* Y4AsO4Cl (space group P2/m), under uniaxial strain of -0.5% in the [010] direction: PBE energy relative to the unstrained cell 0.193 meV/atom, uniaxial stress, positive in tension -0.680 GPa
* wurtzite GaAs (space group P63mc), +2.4% biaxial strain in the (0001) plane, other dimensions held: PET-OMat-S+D3(BJ) (machine-learned potential) energy relative to the unstrained cell 13.36 meV/atom, mean in-plane stress, positive in tension 3.611 GPa
* CrGeTe2 (space group Pnnm), ε_biax = -0.8% in the (001) plane: PET-OMat-S (machine-learned potential) energy relative to the unstrained cell 0.809 meV/atom, mean in-plane stress, positive in tension -0.556 GPa
* K4ZnP2 (space group R-3m), +4.5% biaxial strain in the (0001) plane: PET-OMat-S (machine-learned potential) energy relative to the unstrained cell 14.39 meV/atom, mean in-plane stress, positive in tension 1.339 GPa
* Ni2GeSi (space group Pmm2), ε_biax = -1% in the (001) plane: PBEsol (remark: doubtful) energy relative to the unstrained cell 2.372 meV/atom
* Hf5ZrN6 (space group P-6m2), -3% biaxial strain in the (0001) plane, other dimensions held: PET-MAD-S 1.6 (machine-learned potential) energy relative to the unstrained cell 39.25 meV/atom, mean in-plane stress, positive in tension -20.12 GPa
* NiO, two-dimensional (2D) nanosheet, +1% in-plane biaxial strain: PET-OMat-S (machine-learned potential) energy relative to the unstrained cell 3.348 meV/atom, mean in-plane stress, positive in tension 1.385 N/m
* NbWO4 (space group Cmmm), ε_biax = -2.4% in the (001) plane: PET-MAD-S 1.6 (machine-learned potential) energy relative to the unstrained cell 22.79 meV/atom, mean in-plane stress, positive in tension -12.62 GPa
* 21R-SiC (space group R3m), +4.5% shear strain between [0001] and [1-100]: Vashishta (force field) energy relative to the unstrained cell 8.020 meV/atom, shear stress 5.440 GPa
* Sn5Ge (space group Cm), +3.6% (010) biaxial strain, out-of-plane dimension fixed: PET-MAD-S 1.6 (machine-learned potential) energy relative to the unstrained cell 24.26 meV/atom, mean in-plane stress, positive in tension 2.999 GPa
* In2GaAs3 (space group I-4m2), ε_biax = +3% in the (001) plane: PBE+D3 energy relative to the unstrained cell 11.16 meV/atom, mean in-plane stress, positive in tension 2.094 GPa
* TaNb2VO10 (space group Pm), ε_biax = -2.25% in the (001) plane: PBEsol energy relative to the unstrained cell 11.98 meV/atom, mean in-plane stress, positive in tension -6.413 GPa